DFT results

Mg3Y2Cu in P6_3/mmc, hexagonal; HSE; density of states within about 0.4 eV of the Fermi level 0.796 states/eV per atom
Mn5Ge, thin (100)-oriented layer, about 7 Å thick, with Fe for the outermost Mn; GGA-PBEsol (remark: doubtful); work function 4.68 eV
NbWTi2O8 in Cmm2; r²SCAN; lattice constant a 6.667 Å; lattice constant b 6.735 Å; lattice constant c 5.884 Å
RhNi3 in Pm-3m, cubic, (111) surface, 4.1 Å film; r2SCAN+rVV10; work function 5.11 eV